Simulation summary

r2SCAN+U gives BiCuNiO4 (Imma) a stiffness coefficient c11 of 174 GPa, a stiffness coefficient c12 of 84.4 GPa, a stiffness coefficient c13 of 99.7 GPa, a stiffness coefficient c22 of 252 GPa, a stiffness coefficient c23 of 108 GPa and a stiffness coefficient c33 of 182 GPa.
r²SCAN predicts that AgCrZrS4 (Imma) has a stiffness coefficient c11 of 114 GPa, a stiffness coefficient c12 of 51.7 GPa, a stiffness coefficient c13 of 63.4 GPa, a stiffness coefficient c22 of 143 GPa, a stiffness coefficient c23 of 67.8 GPa and a stiffness coefficient c33 of 96.3 GPa.
r²SCAN gives La3FeC4 (C2/m) a stiffness coefficient c11 of 237 GPa, a stiffness coefficient c12 of 33.8 GPa, a stiffness coefficient c13 of 77.0 GPa, a stiffness coefficient c22 of 132 GPa, a stiffness coefficient c23 of 61.0 GPa and a stiffness coefficient c33 of 119 GPa.
r2SCAN+rVV10 gives Ba2CaSnTe4 (P2/m) a stiffness coefficient c46 of 13.4 GPa.
r²SCAN predicts that Sc2ZnGa2 (P4/mbm) has a stiffness coefficient c11 of 144 GPa, a stiffness coefficient c12 of 53.3 GPa, a stiffness coefficient c13 of 60.1 GPa, a stiffness coefficient c33 of 154 GPa, a stiffness coefficient c44 of 78.7 GPa and a stiffness coefficient c66 of 59.8 GPa.
r2SCAN+rVV10 gives Pt2SbTe (R3m) a stiffness coefficient c11 of 114 GPa, a stiffness coefficient c12 of 75.7 GPa, a stiffness coefficient c13 of 51.9 GPa, a stiffness coefficient c33 of 85.2 GPa, a stiffness coefficient c44 of 23.4 GPa and a stiffness coefficient c14 of 5.7 GPa.
r2SCAN+rVV10 predicts that Nd(NH2SO3)3·2H2O (P-1) has a stiffness coefficient c24 of -0.8 GPa, a stiffness coefficient c25 of 3.8 GPa, a stiffness coefficient c26 of -3.8 GPa, a stiffness coefficient c34 of -8.1 GPa, a stiffness coefficient c35 of 6.0 GPa and a stiffness coefficient c36 of -2.9 GPa.
r²SCAN predicts that InNbO4 (Pnc2) has a stiffness coefficient c44 of 60.4 GPa, a stiffness coefficient c55 of 56.6 GPa and a stiffness coefficient c66 of 92.0 GPa.